Computed values

[PET-MAD-S 1.6 (machine-learned potential)] Re (P63/mmc, #194), neutral V_Re center (site 1 of 2), relative to the pure elements, supercell of 36 atoms: formation energy = 3.41 eV
[r2SCAN] AgCsF3 (I4/mcm, #140), K_Cs center, site fraction 1/6: substitution energy = 0.23 eV
[PBEsol] CaI2 (Pnnm, #58): volume = 39.9 Å³ per atom
[PBEsol] In2GaPAs2 (Cm), (010) surface, 6.2 Å film: ionization potential = 5.06 eV
[PBEsol] beta-Co, (001) facet, 10.4 Å thick layer: surface energy = 2.92 J/m² [experiment: Co (Fm-3m): mean surface energy 2.282 J/m² (high temperature, near melting point)]
[LDA] L10 NiCu (P4/mmm): mean Fermi velocity = 3.061 10⁵ m/s
[LDA] Sn (P63/mmc, #194), P_Sn center (site 1 of 2), 12.5% P doping (remark: doubtful): density of states within about 0.4 eV of the Fermi level = 0.212 states/eV per atom
[PBE+D2] B2 AlCo (Pm-3m, #221), (110) facet, 18.1 Å thick layer (remark: doubtful: it includes the strain energy of another functional's geometry): surface energy = 2.76 J/m²
[PBEsol] Ge5Si3 (P1), As substituting for Si (site 3 of 3), 1 in 12: lattice constant a = 3.969 Å, lattice constant b = 6.843 Å, lattice constant c = 6.849 Å, mean distance from the doped site to its 4 nearest neighbours = 2.492 Å, change in volume per atom = 0.646 %
[LDA] Ru3Mo (P63/mmc, #194), (0001) facet, 6.4 Å thick layer: surface energy = 3.04 J/m²
[HSE06@PBE] AlGaIn2P4 (P3m1, #156), (11-20) facet, 10.1 Å thick layer: computed band gap = 2.17 eV [experiment: bulk Al0.25Ga0.25In0.5P (alloy, F-43m): band gap 2.25 eV (disordered alloy, at direct-indirect crossover composition)]
[PBE] NbSiC2 (R3m, #160), (11-20) facet, 8.0 Å thick layer: density of states within about 0.2 eV of the Fermi level = 0.286 states/eV per atom
[rVV10] Sn2SiGe7 (Cm, #8): density of states within about 0.4 eV of the Fermi level = 0.062 states/eV per atom
[HSE06] PtSnSe4, atomically thin sheet, biaxially strained in-plane by -2%: computed widest gap near the Fermi level = 1.422 eV, computed gap between filled and empty levels = 1.422 eV
[PBEsol+D3] BaS2 (Cmmm, #65), (100) facet, 8.6 Å thick layer: ionization potential = 3.40 eV
[PBE] CoSi2 (I4/mmm, #139), Ge_Si center, +1% biaxial strain in the (001) plane, 1/16 doping (remark: doubtful: it includes the strain energy of another functional's geometry): substitution energy = 0.69 eV
[HSE06@PBE] stishovite (SiO2) (P42/mnm), (100) surface, 6.4 Å film: electron affinity = 3.62 eV [experiment: SiO2 (phase not stated): electron affinity 0.9 eV]
[PBE+D3(BJ)] 2H-TaS2, atomically thin sheet, 1L: formation energy = -1.06 eV per atom
[HSE06@PBE] ilmenite NbLiO3, (0001) facet, 14.2 Å thick layer: computed band gap = 5.94 eV [experiment: bulk NbLiO3 (trigonal, R3c): band gap 4.2 eV (single crystal)]
[PBE] InBi, (100) film, about 10 Å thick: lattice constant a = 4.961 Å, lattice constant b = 5.085 Å, mean distance to the nearest neighbour = 3.176 Å, height between the outermost atoms = 7.354 Å
[LDA] InAlN2 (I-42d), (110) surface, 9.9 Å film: surface energy = 2.11 J/m²
[TPSS] GeSi3 (R-3, #148), Sb_Ge center, site fraction 1/8: density of states within about 0.4 eV of the Fermi level = 0.183 states/eV per atom
[PBE] Al2PSb (R3m, #160): volume = 25.2 Å³ per atom
[r2SCAN] rock-salt ScP (Fm-3m, #225), neutral H_i center, supercell size: 32 atoms: density of states within about 0.4 eV of the Fermi level = 0.124 states/eV per atom